Q: What does RPBE give for the 70° asymmetric grain boundary (10 -6 -4 1)/(8 -6 -2 -9) containing F solute atoms in close-packed hexagonal Ru (energetically lowest configuration sampled, 7.94 solute atoms per square nanometre) (remark: not checked against measurements; the solute changed the boundary's structure; a lower structure may exist)?
A: The ΔE<sub>seg</sub> averaged per solute atom, reference most stable site in bulk Ru (negative = bound) is -3.53 eV.